At the r2SCAN meta-GGA level, an extra Sb atom in phosphosilicate glass with one P to eight Si (charge -1, mean over cells' lowest sites) (remark: this method missed its lab check; the glass is a bond-switching model) shows a dNN of Sb of 2.07 Å.